With r2SCAN+rVV10, we obtain for the polar Pca2₁ phase of Hf0.5Zr0.5O2 with 6.25 cat.% Ge (clamped to the polar phase's (001) plane at 0% biaxial strain, in its own lowest orientation, one quasi-random Hf15Zr15Ge2O64 cell) an effective coordination number of germanium of 5.6, an average length of bonds to Ge of 1.922 Å, an effective coordination number of hafnium of 6.5, an average length of bonds to Hf of 2.120 Å, an effective coordination number of zirconium of 6.6 and an average length of bonds to Zr of 2.138 Å.

With r2SCAN+rVV10, we obtain for tetragonal (P42/nmc) ZrO2 doped with 6.25 at.% Ge (cation basis) (clamped to the polar phase's (001) plane at -1% biaxial strain, in its own lowest orientation, one quasi-random Zr30Ge2O64 cell) an effective coordination number of germanium of 4.0, an average length of bonds to Ge of 1.795 Å, an effective coordination number of zirconium of 6.4, an average length of bonds to Zr of 2.137 Å, an effective coordination number of oxygen of 3.0 and an average length of bonds to O of 2.098 Å.

With r2SCAN+rVV10, we obtain for TiO2 (rutile phase, 8-f.u. supercell, 1 Ti replaced with Ge) ((110) film at -2% biaxial strain, space group C2/m) (remark: not checked against measurements; for one orientation of the dopants) a Ge effective coordination number of 6, a maximum displacement of germanium atoms from their ideal sites of 0.00 Å and a maximum displacement of oxygen atoms from their ideal sites of 0.06 Å.